| Crystal | Case | Functional | Remark | Energy of the final state with respect to the neutral passivated site alone and a free H2 molecule [eV] |
|---|---|---|---|---|
| a Ga dangling bond (backed by two As and one O) near the interface of Al2O3 on cation-terminated In0.5Ga0.5As(001) | 0.5 Å into the In0.5Ga0.5As from interface 2, the lower cation-terminated (001) face of In0.5Ga0.5As against Al2O3, total charge 0, reaction: among the atoms of Ga-H + H′2, a step that breaks In-H and H-H and forms Ga-H, In-O and H-H | r2SCAN meta-GGA | one path at one site in one model; not checked against measurements | 0.18 |